In4CuZnO8 (F-43m) | PBE+D3(BJ) | net magnetization 0.07 Bohr magnetons per atom
Ti2PbBaO6 (Imm2) | SevenNet-l3i5+D3(BJ) (machine-learned potential) | formation energy -2.77 eV/atom
Pd2CeSi2 (I4/mmm) | PBE+U (remark: doubtful) | near-Fermi-level density of states (DOS, window half-width ≈ 0.2 eV) 1.155 states/eV per atom
Ga2InN3 (Cm), -3% uniaxial strain along [010], other dimensions held | PW91 (remark: doubtful) | direction-averaged hole mass m_h (harmonic mean) 0.209 mₑ